According to DFT-PBE, neutral antisite tungsten on the titanium sublattice (W_Ti) in W2TiB6 in R-3m (36 atoms per supercell, pure elements as reference) (remark: doubtful: the cell isn't fully relaxed) has a formation enthalpy of 3.42 eV. According to PET-OMat-S (machine-learned potential), a neutral Si vacancy in MgSiO3 in R3c (40-atom cell, from the pure elements) has a formation enthalpy of 12.23 eV.